When C20H14Br2 [P21/c, #14] is calculated with r²SCAN+rVV10, the 2p-projected electron count per C site in the occupied bands is 3.1, the 1s-projected electron count per H site in the occupied bands is 0.7, the normalized first moment of the occupied H 1s projected density of states about the VBM is -5.84 eV, the 4p-projected electron count per Br site in the occupied bands is 5.1 and the normalized first moment of the occupied Br 4p projected density of states about the VBM is -2.98 eV.

When Zn2CoTa [P4mm, #99] is calculated with r²SCAN, the reflectance at a wavelength of 450 nm is 44 %, the reflectance at a wavelength of 550 nm is 51 %, the reflectance at a wavelength of 633 nm is 53 % and the reflectance at a wavelength of 650 nm is 53 %.